a rearranged form of amorphous SiO2 with free OH, after adsorbing 4.1 HCl per nm², 1.45 nm² cell by r²SCAN+rVV10 (remark: a rebuilt layer, which a real surface needn't reach; one patch of a glass that a learned potential made) → ⟨q_Bader⟩ before modification, surface Si sites taking up 1 added Cl 3.34 e, mean net atomic charge (Bader) after modification, surface Si with 1 added Cl neighbours 3.30 e, dbb(Si–O), mean over intact back bonds, before modification, surface Si bonded to 1 added Cl 1.635 Å, dbb(Si–O), mean over intact back bonds, after modification, surface Si bonded to 1 added Cl 1.615 Å